IrZnIn2 [P63/mmc] by DFT-r2SCAN → Im ε_inter at ħω = 3 eV 15, Im ε_inter at ħω = 5 eV 16
BaPaMoO6 [P-31c] by DFT-HSE06 → calculated E_g 1.6 eV
Y4ZnSe2S [P2/m] by DFT-r2SCAN → resistivity × MFP, worst axis 37.8 ×10⁻¹⁶ Ω m²
Pt2MoGe2Si [No. 26] by DFT-r2SCAN → unscreened intraband plasma energy 3.46 eV, minimum unscreened ħω_p over polarizations 2.37 eV, lowest plasmon frequency 20.29 eV, solar-weighted absorptance of an optically thick sample 52 %, light transmittance τ_v of a 10 nm layer 23 %, hyperbolic spectral bandwidth Δ(ħω) 0.00 eV